DD-PBE0 on r2SCAN geometries gives an extra La atom in amorphous CaMgSi2O6 (charge +1, Fermi level at mid-gap, mean over cells' lowest sites) (remark: not checked against measurements; a learned potential made the glass) a solution energy (against a free La atom) of -6.72 eV.

DFT-r2SCAN predicts that Mg on the Al site (Mg(Al)) in AlNTi₂ (P6₃/mmc, #194) (remark: not checked against measurements) has a solution energy (against bulk Mg and bulk Al) of 1.20 eV.

optB86b-vdW on r2SCAN geometries gives Sn on Si's site in TaSi2 (P6222) (rich limits set by the pure elements or spontaneous vacancies, ignoring other compounds) (remark: not checked against measurements) a solution energy (Ta-rich, Sn from bulk Sn) of 1.00 eV and a solution energy (Si-rich, Sn from bulk Sn) of 1.68 eV.

DFT-r2SCAN gives F trapped at a vacancy of Zr in zirconium boride (P6/mmm, #191) (Zr vacancy creation plus F insertion beside 1 B, chemical potentials set by F₂ gas and pure zirconium) (remark: not checked against measurements) a solution energy (without zero-point energy) of 4.79 eV and a solution energy (with zero-point energy) of 4.83 eV.

PBEsol on r2SCAN geometries predicts that Cr on the Al site (Cr(Al)) in gold dialuminide (Fm3̄m, #225) (remark: not checked against measurements) has a solution energy (against bulk Cr and bulk Al) of 1.89 eV.

DFT-r2SCAN predicts that an O interstitial defect (Oᵢ) in columbium carbide (Fm3̄m, #225) (ground-state site, kick-out geometry with O on the C site, O neighbors: 6 Nb and 1 C, matrix C shifted off-lattice, O source gas: O₂) (remark: not checked against measurements; the defect's cell may have distorted, which slightly raises its energy) has a solution energy (without zero-point energy) of 1.33 eV and a solution energy (with zero-point energy) of 1.34 eV.

r2SCAN+rVV10 on rescaled r2SCAN geometries predicts that a F interstitial defect (Fᵢ) in molybdenum hemicarbide (Pbcn, #60) (energetically most favorable site, F supplied by HF precursor, H₂ given off) (remark: not checked against measurements) has a solution energy (without zero-point energy) of 3.08 eV and a solution energy (with zero-point energy from r2SCAN) of 3.02 eV.

DFT-r2SCAN gives Ir on the C site (Ir(C)) in tungsten monocarbide (P6̄m2, #187) (chemical potentials bounded by the elemental phases or spontaneous vacancy formation, competing compounds not considered) (remark: not checked against measurements) a solution energy (W-rich, Ir from bulk Ir) of 7.63 eV and a solution energy (C-rich, Ir from bulk Ir) of 8.09 eV.

RPBE on r2SCAN geometries gives Mn on the Si site (Mn(Si)) in ruthenium monosilicide (Pm3̄m, #221) (remark: not checked against measurements; may not be converged with the cell's size) a solution energy (against bulk Mn and bulk Si) of 0.40 eV.

optB86b-vdW on r2SCAN geometries predicts that Co on the Si site (Co(Si)) in rhodium monosilicide (Pnma, #62) (chemical potentials bounded by the elemental phases or spontaneous vacancy formation, competing compounds not considered) (remark: not checked against measurements) has a solution energy (Rh-rich, Co from bulk Co) of 1.40 eV and a solution energy (Si-rich, Co from bulk Co) of 2.97 eV.

PBEsol on r2SCAN geometries predicts that Ga on the N site (Ga(N)) in titanium(III) nitride (Fm3̄m, #225) (remark: not checked against measurements) has a solution energy (against bulk Ga and N2) of 7.33 eV.

DFT-r2SCAN gives Re on the Pd site (Re(Pd)) in dipalladium silicide (P6̄2m, #189) (energetically preferred site among the inequivalent ones) (remark: not checked against measurements) a solution energy (against bulk Re and bulk Pd) of 2.22 eV.

r2SCAN on r2SCAN+rVV10 geometries gives one Ar atom in vitreous InGaZnO₄ (most stable site in a single supercell, center 1.12 Å from the nearest unperturbed host atom, shortest guest–host distance d(Ar–O) = 2.69 Å) (remark: not checked against measurements; a learned potential made the glass; bonds of the glass change) a solution energy (from the free gas, negative if bound) of 1.65 eV.

DFT-r2SCAN gives a B interstitial defect (Bᵢ) in vanadium aluminium carbide (P6₃/mmc, #194) (most stable position, B coordination: 3 Al + 3 V, B precursor: B₂H₆, by-product: H₂) (remark: not checked against measurements) a solution energy (without zero-point energy) of 1.95 eV and a solution energy (with zero-point energy) of 1.59 eV.

PBEsol on rescaled r2SCAN geometries predicts that Cl trapped at a vacancy of N in niobium subnitride (P3̄1m, #162) (energetically preferred inequivalent N site, Cl surrounded by 6 Nb, with vacancy formation, μ(Cl) set by HCl giving off H₂, removed N relative to the element) (remark: not checked against measurements) has a solution energy (without zero-point energy) of 5.94 eV and a solution energy (with zero-point energy from r2SCAN) of 5.96 eV.

r2SCAN+rVV10 on r2SCAN geometries gives an extra Rh atom in amorphous MgAl2O4 (charge -1, Fermi level at mid-gap, mean over cells' lowest sites) (remark: not checked against measurements; a learned potential made the glass) a solution energy (against bulk Rh) of 4.01 eV and a solution energy (against a free Rh atom) of -1.78 eV.